Ga vacancy near the interface of Al2O3 on GaN(0001), 6.1 Å into the GaN from interface 1 (Ga-face (0001) GaN against Al₂O₃), site bonded to 4 N; HSE06 (remark: one site in one model; shallow levels aren't counted; the defect moves or rebonds away from this site); equilibrium charge state with EF = E_VBM of GaN 4 e; stable charge state for the Fermi level at the GaN conduction band minimum -3 e
a Ga dangling bond (backed by three N) with added H near the interface of SiO2 on GaN(1-100), 0.6 Å into the GaN from interface 1; HSE06 (remark: one site in one model; shallow levels aren't counted; a lower structure may be missing; the passivant doesn't stay bonded at the defect; the defect moves or rebonds away from this site); equilibrium charge state with EF = E_VBM of GaN 2 e; stable charge state for the Fermi level at the GaN conduction band minimum 0.00 e